crystal, symmetry, method, DMC cohesive energy density [eV/Å³]
B6O, R-3m, derived from r2SCAN and from diffusion Monte Carlo on cohesion (with LDA's fixed nodes), 0.868
kyanite (Al2SiO5), No. 2, derived from r2SCAN and from diffusion Monte Carlo on cohesion (with LDA's fixed nodes), 0.703